Computed values

GGA-PBEsol gives the Ruddlesden-Popper phase Sr₄Ti₃O₁₀ ((001) film clamped to the lattice of LaNiO3, space group Cmce) (remark: not checked against measurements; the Ruddlesden-Popper cell can't hold tilts that may lower it) a lowest zone-center optical phonon (34-atom cell, no LO-TO splitting) of 75 cm-1 and a highest zone-center optical phonon (34-atom cell, no LO-TO splitting) of 858 cm-1.